We ran PBE0-D3(BJ)/SMD//B3LYP-D4 on H$_3$PO$_4$-mediated Si–N bond hydrolysis in SiF$_3$–NHCH$_3$ (SiCN cluster model) in water (3 further explicit waters, etchant at 1 mol/L, associative path) (remark: this method missed its lab check; the change with temperature is unreliable; ωB97M-V's Si-N barriers are far below those from measured etch rates) and found that its log10 of the Eyring rate constant per bond (s⁻¹) at 80 °C and 1 M etchant is 5.1 and its log10 of the Eyring rate constant per bond (s⁻¹) at 160 °C and 1 M etchant is 7.0.